r2SCAN+rVV10 gives a surface Si atom (bonded to Cl and Ge, and to F and Cl of the adsorbate; 0.1 Å above the adsorbate-free surface's top heavy atom) beside reacted ClF3 (split into Cl (on Si) and 3 × F (on Si)) on Si0.5Ge0.5(100)-(2×1), with one Cl on each dimer atom (coverage 0.82 per nm²) (remark: one random arrangement of the alloy; other products may be lower) a bond length d(Si-Cl) of 2.02 Å, a bond length d(Si-Ge) of 2.40 Å, a Si–F(ads) bond length of 1.59 Å and a Si–Cl(ads) bond length of 2.02 Å. r2SCAN-D4//ωB97X-D3(BJ) predicts that TaBr5 + CH3SH → Ta(CH3S)Br4 + HBr (gas-phase protonolysis) (remark: the same calculation in ωB97M-V missed its lab check on transition metals' reaction enthalpies) has a Δ_rH(298 K) of 15.3 kJ mol⁻¹.